Simulation summary

| Compound | Symmetry | Method | Computed band gap [eV] |
|---|---|---|---|
| CdSbAs | Pna21, #33 | HSE06 | 1.1 |